{"formula": "hexagonal boron nitride", "case": "defect pair of a magnesium dopant on a boron site and a magnesium dopant on a boron site, using measured cell parameters, net charge 0", "xc": "r²SCAN", "Bader atomic charge at a single N site (distance to defect centre: 3.6 Å) [e]": -2.25, "Bader atomic charge at a single B site (distance to defect centre: 3.7 Å) [e]": 2.18}
{"formula": "pristine Au(111)", "case": "ordered monolayer of the sulfonic acid C12H26O3S (R-SO3H → RSO3* + ½ H2, R = dodecyl), areal density 4.58 nm⁻², 1-molecule supercell", "xc": "r²SCAN+rVV10 on rev-vdW-DF2 geometries", "remark": "not checked against measurements; without the herringbone reconstruction", "monolayer formation energy per molecule from the uncoated substrate and the vapor (negative values favorable) [eV]": -1.28, "surface work function prior to functionalisation [eV]": 5.25}
{"formula": "As₂Se₃ glass", "case": "reaction As-As + HCl → As-Cl + H-As of one molecule with one As-As bond, at one typical 2.52 Å bond, attacked As bonded to 2 Se and 1 As, leaving As bonded to 2 Se and 1 As at 93° and 106° to the bond", "xc": "r²SCAN+rVV10", "remark": "this method missed its lab check on reaction energies; a learned potential made the glass", "free energy change of the reaction at 25 °C with every gaseous species at 1 bar [eV]": 0.61, "free energy change of the reaction at 400 °C with every gaseous species at 1 bar [eV]": 1.16, "free energy change of the reaction at 900 °C with every gaseous species at 1 bar [eV]": 1.86}
{"formula": "film of HfO₂ on SiO₂-covered Si(110)", "case": "Hf atom (bonded to 6 O at 1.89 to 2.72 Å; 5.2 Å from the defect's centre; 2.2 Å into the amorphous HfO2 from the SiO2/HfO2 interface nearest the channel's lower face) at interstitial H (charge -1; 3.7 Å into the amorphous HfO2 from the SiO2/HfO2 interface nearest the channel's lower face) in a stack", "xc": "r²SCAN ΔSCF on HSE06 geometries", "remark": "atoms' shifts narrowly missed their lab check; one small model of the interface; includes a wider rearrangement of the stack; without the defect, a final state kept from drawing electrons into an empty level; a final state kept from drawing electrons into an empty level; the frozen core made Hf's shifts 21% too large in test molecules", "Hf 4f core-level shift relative to the same atom in the defect-free structure [eV]": 0.15}
{"formula": "amorphous Ga-Zn oxide (Ga:Zn = 1:5)", "case": "O atom (bonded to 1 Ga and 3 Zn; 2.76 Å from the defect) at an O vacancy with one H 2.4 Å away (charge -1; as H on metal; the missing O was bonded to 4 Zn; the metals nearest to the vacant site are Zn at 1.6 Å, Zn at 1.6 Å, Zn at 1.8 Å, Zn at 2.3 Å and Zn at 3.2 Å)", "xc": "r²SCAN", "remark": "such values missed their lab check; a learned potential made the glass; the structure isn't a minimum in HSE06; it may ionize in a larger cell; metals trap two of the electrons, and in HSE06 such forms are almost never as stable as charge +1", "oxygen-17 quadrupolar coupling C_Q [MHz]": 4.82, "quadrupole asymmetry parameter η": 0.36}
{"formula": "reaction Ni(PF₃)₄(g) + 2 SiH₃N(CH₃)₂(g) → NiSi₂(s) + 2 HN(CH₃)₂(g) + 4 PF₃(g) + 2 H₂(g)", "xc": "CCSD(T) with measured sublimation enthalpies and rev-vdW-DF2's formation energy of the solid", "reaction enthalpy ΔH at T = 298 K [eV]": 0.95}
{"formula": "freestanding (111)-oriented HfO₂ thin film 5 cation layers thick, cut from the ferroelectric orthorhombic Pca2_1 phase", "case": "polar c axis, 4 O adsorbed as peroxide per 45 Å² cell on each surface", "xc": "r²SCAN+rVV10", "remark": "not checked against measurements; the relaxation didn't fully converge; without spin, though a triplet is lower in r2SCAN+rVV10", "effective coordination number (ECoN) of cation layer 1 from the positive polar face": 7.0, "effective coordination number (ECoN) of cation layer 2 from the positive polar face": 6.8, "effective coordination number (ECoN) of cation layer 3 from the positive polar face": 6.8, "effective coordination number (ECoN) of cation layer 4 from the positive polar face": 6.6, "effective coordination number (ECoN) of cation layer 5 from the positive polar face": 6.9}
{"formula": "cubic diamond (carbon)", "case": "carbon interstitial, total magnetic moment 1 μB for q = -1 and 0 μB for q = -2, metastable configuration at q = -2", "xc": "HISS", "remark": "one charge would lose its carrier to a band", "mass-weighted displacement ΔQ between charge states -1 and -2 [amu^½ Å]": 0.22, "largest shift in atomic position between the relaxed -1 and -2 charge states [Å]": 0.02}
{"formula": "Cl/Si₀.₅Ge₀.₅(100)-(2×1) with two Cl per dimer, one on each atom", "case": "O atom (bonded to Ru; one of 2 alike) of intact adsorbed RuO4, at a coverage of 0.82/nm²", "xc": "r²SCAN on r²SCAN+rVV10 geometries", "remark": "one random arrangement of the alloy; at best metastable, as a reacted form is lower; a bond of the surface opens; less sure, as electrons probably drifted into a level that the hole pulls down", "Bader atomic charge q(O) in the core-hole final state, hole charge counted [e]": -0.43, "number of electrons gained by the adsorbate on core-hole formation from Bader analysis, which overestimates the charge transfer": 0.68}
{"formula": "α-alumina", "case": "defect pair of a fluorine dopant on an oxygen site and a chlorine dopant on an oxygen site, charge-state-specific ground-state geometry", "xc": "r²SCAN", "remark": "not checked against measurements", "relaxation volume at charge -2, Fermi level at the top of the valence band [Å3]": 28.1, "defect relaxation volume in charge state -2 at EF = E_CBM [Å3]": 12.2, "change in formation energy per unit tensile biaxial strain in the (001) plane for charge state -2 with the Fermi level at the valence band maximum [meV/%]": -1002, "minimum ∂E_form/∂ε over orientations, uniaxial tension along [100] with lateral relaxation, charge state -2, Fermi level at Ev [meV/%]": -469, "maximum strain derivative of the defect formation energy over orientations, uniaxial tension along [100], charge state -2, Fermi level at the VBM [meV/%]": -218}
{"formula": "monoclinic gallium oxide", "case": "defect pair of a lithium dopant on a gallium site and a beryllium dopant on a gallium site, charge 0, spin 1/2, on the Ga site with 4 O at a mean 1.84 Å and the Ga site with 4 O at a mean 1.84 Å, about C1 symmetry, nucleus: O with 1 Be at 1.65 Å and 2 Ga at 1.86 to 2.06 Å, 2.32 Å from the atom with the most spin", "xc": "HSE", "Fermi contact hyperfine coupling a_iso of ¹⁷O [MHz]": -67.5, "anisotropic part b of the ¹⁷O hyperfine interaction (A∥ = a_iso + 2b) [MHz]": -53.4, "nuclear quadrupole coupling constant of ¹⁷O [MHz]": 1.53, "η": 0.57, "net spin within the atom's Voronoi cell [electrons]": 0.316, "s contribution to the site's PAW-sphere spin magnetisation [electrons]": 0.010}
{"formula": "SiMe4 adsorbed on hydroxylated bixbyite In2O3(111), with 3.4 bridging OH per nm²", "case": "undissociated, 0.56 molecules/nm²", "xc": "HSE06-D3//r²SCAN+rVV10", "remark": "not checked against measurements", "adsorption energy, negative when adsorption is favourable [eV]": -0.69}